HSE06 hybrid DFT gives a N–Al defect pair (NO–AlHf) in hafnium oxide in Pca21, #29 (most stable configuration of each charge state) (remark: not checked against measurements) a relaxation volume (charge +1, Fermi level at the valence band top) of 1.5 Å³ and a relaxation volume (charge +1, Fermi level at the conduction band bottom) of 2.9 Å³.